r²SCAN+rVV10 run on monoclinic Na₆AtBr₅ (C2/m, No. 12) finished: CBM effective mass = 0.31 m0
r²SCAN+rVV10 run on rhombohedral Hf₂SbSe₂ (R3̄m, No. 166) finished: K0 = 44 GPa